DFT results

optB88-vdW//rev-vdW-DF2 gives the C(CH)CHCHCHCH ring adsorbed on Hf/N-terminated HfN(100) (remark: the same calculation in rev-vdW-DF2 missed its lab check) a formation energy relative to CH4(g) and H2(g) of 5.55 eV.

rev-vdW-DF2 predicts that CHCHC adsorbed on Al/Cu-terminated θ-CuAl2(101) (remark: this method missed its lab check) has a formation energy relative to CH4(g) and H2(g) of 4.08 eV.

r2SCAN+rVV10//rev-vdW-DF2 predicts that adsorbed SiH3 on NiSi(111) (mixed Ni/Si termination, Ni precoverage 7.8 nm⁻²) (lateral cell area: 1.16 nm²) (remark: the same calculation in rev-vdW-DF2 missed its lab check on clean surfaces; an adsorbed state may be short-lived) has a formation energy relative to SiH4(g) and H2(g) of -1.89 eV and a ΔE_ads relative to the clean surface (positive = weaker adsorption) of -0.92 eV.

RPBE//rev-vdW-DF2 gives AlCpCl adsorbed on Al/Cu-terminated η2-CuAl(001) (axes b < c < a) (remark: the same calculation in rev-vdW-DF2 missed its lab check) an energy of formation from Al(s), CH4(g), HCl(g) and H2(g) of 4.99 eV.

RPBE//rev-vdW-DF2 predicts that adsorbed SiI on the silicon-terminated (210) surface of HfSi (indexed with b < c < a) (remark: the same calculation in rev-vdW-DF2 missed its lab check; some starts fell apart, so it may be short-lived) has a formation energy (gas-phase references: SiH4, HI, H2) of -0.86 eV.

r²SCAN predicts that Ge on Ga's site near the interface of amorphous Al2O3 on amorphous InGaZnO4 (0.2 Å into the amorphous InGaZnO4 from interface 2, at a site bonded to 5 O, Fermi level at the VBM of amorphous InGaZnO4, against Ge and α-Ga) (remark: one site in one model; not checked against measurements) has a ΔEf, charge state +1 of -0.85 eV.

HSE predicts that (N2)_i in amorphous In–Ga–Zn–O (In:Ga:Zn = 5:1:6) (at a void-edge site hosting molecular N2 at q = 0, one N coordinated to Zn at 2.49 Å, the other not metal-coordinated, EF = EC, N2 gas reference) (remark: a learned potential made the glass; not checked against measurements; without dispersion; one site in one model) has a ΔEf (charge 0) of 0.91 eV.

optB88-vdW//rev-vdW-DF2 predicts that Al(CH3)2Cl2 on the Al-terminated (10-11) surface of Ni2Al3 (remark: the same calculation in rev-vdW-DF2 missed its lab check) has an energy of formation from Al(s), CH4(g), HCl(g) and H2(g) of -3.71 eV.

optB88-vdW//rev-vdW-DF2 predicts that H_ad on the Si-terminated TaSi2(10-12) slab already bearing 7.9 CH3O adsorbates per nm² (lateral cell area: 1.53 nm²) (remark: the same calculation in rev-vdW-DF2 missed its lab check on clean surfaces; the surface itself rearranges; the layer rearranges into a lower form than its reference; the layer has a lower arrangement that the search missed; the search may have missed a lower arrangement of the layer; may include a further rebuilding of the surface) has a ΔE_form, H2(g) reference of -0.32 eV and a ΔE_ads relative to the clean surface (positive = weaker adsorption) of 0.01 eV.

r²SCAN gives Zn on Al's site near the interface of amorphous Al2O3 on amorphous InGaZn4O7 (5.1 Å into the amorphous Al2O3 from interface 2, at a site bonded to 5 O, Fermi level at the VBM of amorphous InGaZn4O7, against hcp Zn and fcc Al) (remark: one site in one model; not checked against measurements) a ΔEf, charge state 0 of 5.70 eV and a ΔEf, charge state -1 of 6.05 eV.

optB88-vdW//rev-vdW-DF2 gives NH2 adsorbed on Ir(111) precovered with hexafluoroacetylacetonate at 1.9 per nm² (1.61 nm² cell, hfac: hexafluoroacetylacetonate) (remark: the same calculation in rev-vdW-DF2 missed its lab check on clean surfaces; the layer rearranges into a higher form than its reference, and a lower one may exist) a formation energy relative to NH3(g) and H2(g) of -0.55 eV.

HSE gives substitutional Al on an Zr site near the amorphous ZrO2/amorphous Al2O3 interface (2.7 Å into the amorphous ZrO2 from interface 1, at a site bonded to 8 O, Fermi level at the VBM of amorphous ZrO2, against fcc Al and hcp Zr) (remark: one site in one model; not converged with the cell's size; a hybrid's energy for a metal is a doubtful reference; not checked against measurements) a ΔEf, charge state -1 of 5.67 eV.

DD-PBE0 gives interstitial F in amorphous In-Ga oxide (In:Ga = 1:5) (at a site where it rests at charge -1 as a fluoride ion, with F bonded to Ga at 2.08 Å, Ga at 2.09 Å, Fermi level at the conduction band minimum, against ½F2) (remark: a learned potential made the glass; not checked against measurements; one site in one model; includes a lasting rearrangement of the glass) a ΔEf (charge -1) of -3.98 eV.

r²SCAN gives a neutral missing Al atom in PtAl2 (platinum dialuminide) (space group Fm-3m) (chemical potentials bounded by the elemental phases or spontaneous vacancy formation, competing compounds not considered) (remark: not checked against measurements) a formation energy under Pt-rich conditions of 1.02 eV and a formation energy under Al-rich conditions of 2.47 eV.

r2SCAN+rVV10//rev-vdW-DF2 predicts that Al(CH3)3Cl adsorbed on Al-terminated NiAl(100) (remark: the same calculation in rev-vdW-DF2 missed its lab check; a bond is so stretched that an adsorbate may be little more than its pieces; some starts fell apart, so it may be short-lived) has an energy of formation from Al(s), CH4(g), HCl(g) and H2(g) of -1.50 eV.

RPBE//rev-vdW-DF2 predicts that COOH adsorbed on Ru(0001) precovered with 2.5 acac per nm² (1.59 nm² cell, acac: acetylacetonate) (remark: the same calculation in rev-vdW-DF2 missed its lab check on clean surfaces) has a formation energy (gas-phase references: H2O, CH4, H2) of 1.62 eV.